Simulation summary

SnGe2SiSeS7 (P1) was studied in WC (remark: doubtful: it includes the strain energy of another functional's geometry), where its energy relative to the composition-weighted average of SnGe₂SiSe₈ and SnGe₂SiS₈ in their P2 forms equals 6.218 meV/atom.